With LAK on r2SCAN geometries, we obtain for a Zn atom (bonded to 4 O; 3.56 Å from the defect) at interstitial H (charge +1; as a hydroxyl; nearest metals In at 2.6 Å, Zn at 2.7 Å, In at 2.8 Å, Ga at 3.0 Å and In at 3.1 Å) in low-density a-InGaZnO4 (ρ = 5.53 g/cm³) (remark: such values missed their lab check; a learned potential made the glass) a ⁶⁷Zn quadrupole coupling constant (C_Q) of -27.3 MHz.